Simulation summary

TaN (P-62m), Ge on N's site by RPBE on r2SCAN geometries (remark: not checked against measurements; may not be converged with the cell's size) → solution energy of Ge relative to bulk Ge and N2 6.43 eV
NiSi2 (nickel disilicide) (No. 225), Al(Si) by RPBE on r2SCAN geometries (remark: not checked against measurements) → heat of solution of aluminum (references: bulk Al and bulk Si) -0.73 eV